DFT results

Q: What does r2SCAN+D4 give for C14H12F4I2N2 (P21/c, monoclinic)?
A: The reciprocal of the direction-averaged inverse hole effective mass is 3.471 m₀.

Q: What does r²SCAN give for ordered CdSn0.5Ge0.5PAs (C2, monoclinic)?
A: The volume is 25.3 Å³/atom.

Q: What does HSE06+D3(BJ) give for C5H6N2O5 (P-1, triclinic) (+2.4% (001) biaxial strain, out-of-plane dimension fixed)?
A: The conduction-band effective mass is 5.50 m₀.

Q: What does r²SCAN give for Y4PbPTe2 (Imma, orthorhombic)?
A: The volume is 28.3 Å³/atom.

Q: What does PBEsol give for La2Ag2AlInGa4 (Pmm2)?
A: The density of electronic states g(E) within roughly 0.2 eV on either side of the Fermi level is 0.292 states/eV per atom, the Hill-averaged shear modulus GH is 39.47 GPa, the VRH-averaged elastic modulus E is 101.8 GPa, the VRH Poisson's ratio is 0.289, the polycrystalline longitudinal sound velocity is 4.279 km/s and the transverse acoustic velocity vT in polycrystalline form is 2.331 km/s.

Task: estimate the r2SCAN+D3(BJ) result for ordered ZrI2Br0.5Cl0.5 (Pm, monoclinic) (under an applied pressure of 6 GPa).
Answer: cell parameter a 6.579 Å, lattice parameter b 6.131 Å, lattice parameter c 6.510 Å, density 5.786 g/cm3, mean nearest-neighbour (NN) spacing 2.709 Å and minimum first-shell distance around I 2.828 Å

Task: estimate the r2SCAN+rVV10 result for MoTaSe4 (C2/m, monoclinic).
Answer: mean bond length between the Mo site and its 6 nearest neighbours 2.562 Å

Q: What does TPSS give for La2CrCu3P4 (P-4m2, tetragonal) (remark: doubtful: the run may have ended in a false, metastable or unconverged electronic or spin state)?
A: The density of electronic states g(E) within roughly 0.2 eV on either side of the Fermi level is 0.675 states/eV per atom and the largest atomic spin magnetic moment is 0.061 μB.

Task: estimate the optB88-vdW result for cesium silver bismuth chloride (Cs2AgBiCl6) (P4/mmm, tetragonal) (ordering with P4/mmm symmetry, 33% of pairs unlike) (remark: doubtful: it includes the strain energy of another functional's geometry).
Answer: energy difference ΔE with respect to the Fm-3m ordered configuration 63.14 meV per atom

Task: estimate the r²SCAN result for Sc2Pt9Ga (P4/mmm, tetragonal).
Answer: density 17.14 g/cm3, mean nearest-neighbour (NN) spacing 2.780 Å, cell parameter a 3.958 Å, lattice parameter c 11.85 Å and mean bond length between the Pt site and its 12 nearest neighbours 2.797 Å

Q: What does r²SCAN give for Ge2PbC2 (C2/m)?
A: The mean distance between the Pb site and its first-shell neighbors is 2.609 Å.

Task: estimate the r²SCAN result for TiFeSn (P63/mmc, hexagonal) (remark: doubtful: it includes the strain energy of another functional's geometry).
Answer: E_form 0.02 eV atom⁻¹

Task: estimate the r²SCAN result for LaCrS3 (R-3, rhombohedral).
Answer: net spin moment 0.00 μB/atom

Task: estimate the PET-OMAD-S (machine-learned potential) result for LiBa2AgAs2 (P-6m2, hexagonal).
Answer: E_form -0.88 eV atom⁻¹

Q: What does MS0 give for GaAl4BP6 (Cm, monoclinic) (ε_[010] = +3%, uniaxial)?
A: The theoretical energy band gap is 1.63 eV.

Q: What does PET-OMat-S (machine-learned potential) give for Ti3Ta3Si4 (Amm2) (remark: without LO-TO splitting)?
A: The ω_max(Γ) is 468 cm⁻¹.